First-principles data

Within r2SCAN molecular dynamics, one impact of a neutral 25 eV Ar atom on (0001) face of β-Si3N4 carrying 6.0 NH2 and 6.0 NH groups per nm², with 2.7 HCl per nm² added (normal impact, aimed 0.1 Å from the top Si atom, perpendicular distances of the path 1.66 Å to H 4.3 Å above the top and 1.73 Å to N 3.3 Å above the top, slab temperature 0 K, depth zero at the host's highest atom, positive into the slab, negative above) (remark: the total energy wasn't well conserved; one trajectory, not a mean) is found to have a substrate kinetic energy E_k at 1.2 fs of 0.00 eV, a substrate kinetic energy E_k at 7.1 fs of 0.00 eV, a substrate kinetic energy E_k at 13 fs of 0.01 eV, a substrate kinetic energy E_k at 18.9 fs of 0.14 eV, a substrate kinetic energy E_k at 25 fs of 0.85 eV and a substrate kinetic energy E_k at 31.2 fs of 2.16 eV. One impact of a neutral 25 eV Kr atom on Si(100)-(2×1) with F-saturated dimers (1 F on each dimer Si) (impinging along the normal, aimed 0.1 Å from the highest Si, with the line 0.59 Å from an F atom 1.5 Å over the top and 0.10 Å from an Si atom in the top level, surface at 0 K, depths below the host's highest atom (above it negative)) was studied in r2SCAN molecular dynamics (remark: one trajectory, not a mean), where its substrate kinetic energy E_k at 1.3 fs equals 0.00 eV, its substrate kinetic energy E_k at 9.8 fs equals 0.00 eV, its substrate kinetic energy E_k at 18.5 fs equals 0.10 eV, its substrate kinetic energy E_k at 27.9 fs equals 3.07 eV, its substrate kinetic energy E_k at 40.4 fs equals 12.09 eV and its substrate kinetic energy E_k at 54.2 fs equals 11.75 eV.